Calculated properties

When CaBa3O4 in Pm-3m is calculated with PET-OMAD-S (machine-learned potential) (remark: doubtful: the cell and its end members may not have kept one structure), the enthalpy of mixing ΔH_mix from the Fm-3m end members BaO and CaO is 126.9 meV per atom.